{"formula": "CuMnHfS₄", "sg": "Imma", "xc": "DFT (r2SCAN)", "mean net atomic charge of Cu from Bader analysis [e]": 0.63, "mean net atomic charge of Mn from Bader analysis [e]": 1.33, "mean net atomic charge of Hf from Bader analysis [e]": 2.24, "mean net atomic charge of S from Bader analysis [e]": -1.05}
{"formula": "KPt₂Se₃", "sg": "R3̄m", "xc": "r²SCAN+rVV10", "mean net atomic charge of K from Bader analysis [e]": 0.82, "mean net atomic charge of Pt from Bader analysis [e]": -0.01, "mean net atomic charge of Se from Bader analysis [e]": -0.27}
{"formula": "TiPt₅Sb", "sg": "P4/mmm", "xc": "DFT (r2SCAN)", "mean net atomic charge of Ti from Bader analysis [e]": 1.72, "mean net atomic charge of Pt from Bader analysis [e]": -0.52, "mean net atomic charge of Sb from Bader analysis [e]": 0.86}
{"formula": "Sc₂V₄Al₃C₃ i-MAX phase", "xc": "DFT (r2SCAN)", "mean net atomic charge of Sc from Bader analysis [e]": 1.60, "mean net atomic charge of V from Bader analysis [e]": 1.07, "mean net atomic charge of Al from Bader analysis [e]": -0.64, "mean net atomic charge of C from Bader analysis [e]": -1.86}
{"formula": "BiPd₃O₆", "sg": "Cmmm", "xc": "DFT (r2SCAN)", "mean net atomic charge of Bi from Bader analysis [e]": 1.95, "mean net atomic charge of Pd from Bader analysis [e]": 1.23, "mean net atomic charge of O from Bader analysis [e]": -0.94}
{"formula": "SrCaRh₂Ge₂", "sg": "P4mm", "xc": "DFT (r2SCAN)", "mean net atomic charge of Sr from Bader analysis [e]": 1.28, "mean net atomic charge of Ca from Bader analysis [e]": 1.32, "mean net atomic charge of Rh from Bader analysis [e]": -0.68, "mean net atomic charge of Ge from Bader analysis [e]": -0.62}
{"formula": "TaNi₄Au", "sg": "F4̄3m", "xc": "DFT (r2SCAN)", "mean net atomic charge of Ta from Bader analysis [e]": 1.55, "mean net atomic charge of Ni from Bader analysis [e]": -0.22, "mean net atomic charge of Au from Bader analysis [e]": -0.68}
{"formula": "C34H28O16", "sg": "P-1", "xc": "r²SCAN+rVV10", "mean net atomic charge of C from Bader analysis [e]": 0.50, "mean net atomic charge of H from Bader analysis [e]": 0.07, "mean net atomic charge of O from Bader analysis [e]": -1.18}
{"formula": "ScNi6Ge4", "sg": "P-6m2", "xc": "DFT (r2SCAN)", "mean net atomic charge of Sc from Bader analysis [e]": 1.60, "mean net atomic charge of Ni from Bader analysis [e]": -0.18, "mean net atomic charge of Ge from Bader analysis [e]": -0.13}
{"formula": "divanadyl pyrophosphate", "sg": "Pbcn", "xc": "r²SCAN+U", "mean net atomic charge of V from Bader analysis [e]": 2.22, "mean net atomic charge of P from Bader analysis [e]": 3.91, "mean net atomic charge of O from Bader analysis [e]": -1.36}
{"formula": "La₄SiAsS₂", "sg": "P2/m", "xc": "r²SCAN+rVV10", "mean net atomic charge of La from Bader analysis [e]": 1.62, "mean net atomic charge of Si from Bader analysis [e]": -1.85, "mean net atomic charge of As from Bader analysis [e]": -1.73, "mean net atomic charge of S from Bader analysis [e]": -1.46}
{"formula": "Ta₂NbMoB₄", "sg": "Amm2", "xc": "DFT (r2SCAN)", "mean net atomic charge of Ta from Bader analysis [e]": 1.25, "mean net atomic charge of Nb from Bader analysis [e]": 1.09, "mean net atomic charge of Mo from Bader analysis [e]": 0.53, "mean net atomic charge of B from Bader analysis [e]": -1.03}